Simulation summary

According to r2SCAN, Li₄Mg₂Sn₂SeS₇ (space group No. 1) has an energy of formation of -1.2 eV/atom.